Calculations on monoclinic (P21/c) HfO2 with In on 6.25% of the cation sites and compensating vacancies on 1.56% of the O sites (clamped to the polar phase's (111) plane at -2% biaxial strain, in its own lowest orientation, one quasi-random Hf30In2O63 cell) with HSE06 on r2SCAN+rVV10 geometries (remark: not checked against measurements; the monoclinic phase is strongly distorted) yield a highest filled level relative to the polar Pca21 film's (aligned at the anions) of -0.04 eV and a lowest empty level relative to the polar Pca21 film's (aligned at the anions) of -0.01 eV.
Calculations on tetragonal (P42/nmc) ZrO2 with Ga on 6.25% of the cation sites and compensating vacancies on 1.56% of the O sites (clamped to the polar phase's (001) plane at -1% biaxial strain, in its own lowest orientation, one quasi-random Zr30Ga2O63 cell) with HSE06 on r2SCAN+rVV10 geometries (remark: not checked against measurements) yield a highest filled level relative to the polar Pca21 film's (aligned at the anions) of -0.17 eV and a lowest empty level relative to the polar Pca21 film's (aligned at the anions) of 0.14 eV.
Calculations on monoclinic (P21/c) ZrO2 (clamped to the polar phase's (101) plane at -2% biaxial strain, in its own lowest orientation) with HSE06 on r2SCAN+rVV10 geometries (remark: not checked against measurements; the monoclinic phase is strongly distorted) yield a highest filled level relative to the polar Pca21 film's (aligned at the anions) of -0.17 eV and a lowest empty level relative to the polar Pca21 film's (aligned at the anions) of 0.23 eV.
With HSE06 on r2SCAN+rVV10 geometries, we obtain for centrosymmetric orthorhombic (Pbcn) HfO2 with Gd dopants on 6.25% of the metal sites and dopant-compensating vacancies on 1.56% of the O sites (clamped to the polar phase's (111) plane at +3% biaxial strain, in its own lowest orientation, one quasi-random Hf30Gd2O63 cell) (remark: not checked against measurements; 4f levels left out) a highest filled level relative to the polar Pca21 film's (aligned at the anions) of -0.23 eV and a lowest empty level relative to the polar Pca21 film's (aligned at the anions) of -0.21 eV.
With HSE06 on r2SCAN+rVV10 geometries, we obtain for polar orthorhombic (Pca21) HfO2 with Y on 6.25% of the cation sites and compensating vacancies on 1.56% of the O sites (clamped to the polar phase's (111) plane at +3% biaxial strain, in its own lowest orientation, one quasi-random Hf30Y2O63 cell) (remark: not checked against measurements) a highest filled level relative to the polar Pca21 film's (aligned at the anions) of 0.00 eV and a lowest empty level relative to the polar Pca21 film's (aligned at the anions) of 0.00 eV.
Calculations on polar orthorhombic ZrO2 (No. 29) with 3.12% of the anions replaced by N and 1.56% of the O sites vacant to balance charge (clamped to the polar phase's (111) plane at +2% biaxial strain, in its own lowest orientation, Zr32O61N2 cell) with HSE06 on r2SCAN+rVV10 geometries (remark: not checked against measurements) yield a highest filled level relative to the polar Pca21 film's (aligned at the anions) of 0.00 eV and a lowest empty level relative to the polar Pca21 film's (aligned at the anions) of 0.00 eV.
Calculations on tetragonal P42/nmc ZrO2 with In substituting 6.25% of the cation sites and charge-compensating vacancies on 1.56% of the O sites (clamped to the polar phase's (111) plane at 0% biaxial strain, in its own lowest orientation, one quasi-random Zr30In2O63 cell) with HSE06 on r2SCAN+rVV10 geometries (remark: not checked against measurements) yield a highest filled level relative to the polar Pca21 film's (aligned at the anions) of -0.13 eV and a lowest empty level relative to the polar Pca21 film's (aligned at the anions) of 0.15 eV.
Calculations on titanium-doped ZrO2, antipolar orthorhombic phase (Pbca), dopant concentration 12.5% of cation sites (clamped to the polar phase's (001) plane at +2% biaxial strain, in its own lowest orientation, one quasi-random Zr28Ti4O64 cell) with HSE06 on r2SCAN+rVV10 geometries (remark: not checked against measurements) yield a highest filled level relative to the polar Pca21 film's (aligned at the anions) of 0.01 eV and a lowest empty level relative to the polar Pca21 film's (aligned at the anions) of -0.26 eV.